{"formula": "zinc manganese iodide Zn2MnI6", "sg": "P2/c, no. 13", "xc": "r2SCAN+U+rVV10", "mean atomic volume [Å³/atom]": 36.8}
{"formula": "Cr2SbO6", "sg": "P42/mnm", "xc": "r2SCAN+U", "highest magnetic moment on any atom [μB]": 2.16, "μ_0M_s [T]": 0.63, "abs(P(EF)) [%]": 100, "magnetic energy difference ΔE = E_other − EFM (lowest-energy other order) [meV per magnetic atom]": 25}